At the DFT (r2SCAN) level, BaCuSi2O6 (Cmcm) (element: O) shows an avg. E_bind of interstitial O of -0.08 eV/atom and a volume expansion upon O insertion of 1.0 %.
According to r2SCAN+U, SrCaFe2O5 (C2) (element: O) has an avg. E_bind of interstitial O of -0.29 eV/atom, a volume expansion upon O insertion of 6.2 %, an inserted O per f.u. of 1 and an energy above competing phases after full O insertion of 73 meV atom⁻¹.